DFT results

DFT-PBEsol run on ZrSi4C4Sn [No. 8] finished: average Zr-site bond length (4 nearest neighbors) = 2.613 Å
MS1 run on BiGa2Sb [No. 25] (remark: doubtful: it includes the strain energy of another functional's geometry) finished: total energy with respect to the P-4m2 configuration with 17% unlike-atom pairs = 1.273 meV/atom
DFT-HSE06 run on HfZr2Pd4As4 [Pm] finished: theoretical E_g = 0.00 eV
DFT-PBEsol run on PbAgNi2 [No. 139] finished: formation energy from the elements = 0.16 eV/atom
HSEsol run on RhFe3 [Pmmn] (remark: doubtful: it relaxed to a cell whose proportions differ from the given one's by over 8%) finished: V/N = 12.8 A^3/atom
SevenNet-0 (machine-learned potential) run on Sr3Si2O7 [No. 139] finished: formation energy from the elements = -2.79 eV/atom
DFT-PBEsol run on Ga2Sc3N5 [No. 119] finished: C33 = 215.2 GPa, C44 = 69.58 GPa, VRH Poisson's ratio = 0.344, speed of sound (longitudinal, polycrystalline) = 7.316 km/s, isotropic aggregate V_S = 3.568 km/s, Debye temperature from elastic wave velocities = 506.8 K
DFT-HSE06 run on NaKPH [No. 156] finished: cell parameter a = 4.974 Å, unit-cell parameter c = 4.336 Å, ρ_calc = 1.681 g/cm^3, avg. NN distance r_NN = 2.181 Å, shortest Na nearest-neighbour distance = 2.872 Å, maximum distance from Na to its first-shell neighbors = 2.872 Å